DFT results

GaCuOS (space group R-3m)
functional: MACE-MPA-0 (machine-learned potential)
frequency of the lowest Γ-point optical mode (negative values denote imaginary frequencies): 44.01 cm^-1

AlHgAsSe (space group R3m)
functional: PBEsol+D3(BJ)
frequency of the lowest Γ-point optical mode (negative values denote imaginary frequencies): 33.05 cm^-1

Zr4C3N (space group P4/mmm)
functional: PET-MAD-S 1.6 (machine-learned potential)
frequency of the lowest Γ-point optical mode (negative values denote imaginary frequencies): 135.8 cm^-1

B5P2As2Sb (space group R3m)
functional: GGA-PBEsol
frequency of the lowest Γ-point optical mode (negative values denote imaginary frequencies): 85.79 cm^-1
direction-averaged optical dielectric constant: 10.08
κl,avg (300 K): 194.7 W m-1 K-1
phonon thermal conductivity perpendicular to the c-axis at room temperature: 254.1 W m-1 K-1
directionally averaged lattice thermal conductivity at room temperature without isotope scattering: 220.3 W m-1 K-1
n∞ (orientational average): 3.175

ordered SnS0.5Te1.5 (space group Cm)
functional: r2SCAN+D3(BJ)
frequency of the lowest Γ-point optical mode (negative values denote imaginary frequencies): 39.16 cm^-1

YInNa2I6 (space group R3)
functional: GGA-PBEsol
frequency of the lowest Γ-point optical mode (negative values denote imaginary frequencies): 29.14 cm^-1
direction-averaged optical dielectric constant: 4.578
n∞ (orientational average): 2.140

SnPb3O6 (space group R-3), -1% axial strain in the [11-20] direction
functional: r2SCAN meta-GGA
frequency of the lowest Γ-point optical mode (negative values denote imaginary frequencies): 53.15 cm^-1
direction-averaged optical dielectric constant: 6.424
n∞ (orientational average): 2.534

Mn3Ti2Lu (space group P4/mmm)
functional: MACE-MPA-0 (machine-learned potential)
frequency of the lowest Γ-point optical mode (negative values denote imaginary frequencies): 58.95 cm^-1

Ga3AlN2As2 (space group P3m1)
functional: r2SCAN meta-GGA
frequency of the lowest Γ-point optical mode (negative values denote imaginary frequencies): 55.26 cm^-1

YAgNiGe2 (space group I-4m2)
functional: GGA-PBEsol
frequency of the lowest Γ-point optical mode (negative values denote imaginary frequencies): 75.61 cm^-1
phonon-limited basal-plane resistivity at room temperature: 20.35 micro-ohm cm
phonon-induced electrical resistivity in the c direction at room temperature: 10.59 micro-ohm cm
λep: 0.317
mean free path of electrons at room temperature: 8.819 nm

In2ZnCu2Se3S2 (space group Cm)
functional: r2SCAN meta-GGA
frequency of the lowest Γ-point optical mode (negative values denote imaginary frequencies): 42.71 cm^-1

AgCaSeCl (space group R-3m), biaxial ε∥ = +1.5%, (0001) plane
functional: HSE06+D3
frequency of the lowest Γ-point optical mode (negative values denote imaginary frequencies): 45.20 cm^-1

HSF (space group P2_12_12_1)
functional: optB88-vdW
remark: doubtful: it relaxed to a cell whose proportions differ from the given one's by over 8%
frequency of the lowest Γ-point optical mode (negative values denote imaginary frequencies): 47.84 cm^-1

ZnYPO (space group R-3m), +2.25% shear, axes [1-100] and [11-20]
functional: HISS
frequency of the lowest Γ-point optical mode (negative values denote imaginary frequencies): 93.19 cm^-1

ordered Mg0.5Hg0.5Te (space group P3m1), at a pressure of 1 GPa
functional: GGA-PBEsol
frequency of the lowest Γ-point optical mode (negative values denote imaginary frequencies): 22.33 cm^-1
κl,avg (300 K): 1.598 W m-1 K-1
phonon thermal conductivity perpendicular to the c-axis at room temperature: 1.780 W m-1 K-1
lattice thermal conductivity κL along c at room temperature: 1.234 W m-1 K-1
directionally averaged lattice thermal conductivity at room temperature without isotope scattering: 1.606 W m-1 K-1

CrF6 (space group R-3), at 1 GPa
functional: rVV10
frequency of the lowest Γ-point optical mode (negative values denote imaginary frequencies): 105.0 cm^-1

AlInSc2N4 (space group R-3m)
functional: GGA-PBEsol
frequency of the lowest Γ-point optical mode (negative values denote imaginary frequencies): 119.2 cm^-1
direction-averaged optical dielectric constant: 8.529
direction-averaged CLTE at room temperature: 8.797 10⁻⁶/K
linear thermal expansion coefficient perpendicular to the c axis at room temperature: 8.767 10⁻⁶/K
linear thermal expansion coefficient parallel to the c axis at room temperature: 8.857 10⁻⁶/K
mean Gruneisen parameter ⟨γ⟩ (300 K): 1.915

Zr2CO (space group R-3m)
functional: DFT-LDA
frequency of the lowest Γ-point optical mode (negative values denote imaginary frequencies): 186.6 cm^-1

TiTe2 (space group P6_3mc)
functional: r2SCAN+D3(BJ)
frequency of the lowest Γ-point optical mode (negative values denote imaginary frequencies): 21.31 cm^-1

ordered BeS0.2Te0.8 (space group Imm2)
functional: r2SCAN meta-GGA
frequency of the lowest Γ-point optical mode (negative values denote imaginary frequencies): 72.16 cm^-1
direction-averaged optical dielectric constant: 6.623
n∞ (orientational average): 2.574

Al6PAs2Sb3 (space group P3m1), biaxial ε∥ = -1.5%, (0001) plane
functional: r2SCAN meta-GGA
frequency of the lowest Γ-point optical mode (negative values denote imaginary frequencies): 37.06 cm^-1
κl,avg (300 K): 27.62 W m-1 K-1
phonon thermal conductivity perpendicular to the c-axis at room temperature: 33.16 W m-1 K-1
directionally averaged lattice thermal conductivity at room temperature without isotope scattering: 27.98 W m-1 K-1

WSCl4 (space group P-1), at a pressure of 1 GPa
functional: HSE06+D3(BJ)
frequency of the lowest Γ-point optical mode (negative values denote imaginary frequencies): 52.39 cm^-1

Rh2OsTa (space group P4/mmm)
functional: MACE-MPA-0 (machine-learned potential)
frequency of the lowest Γ-point optical mode (negative values denote imaginary frequencies): 104.4 cm^-1

ReCrNb10 (space group I4/mmm)
functional: GGA-PBEsol
frequency of the lowest Γ-point optical mode (negative values denote imaginary frequencies): 71.58 cm^-1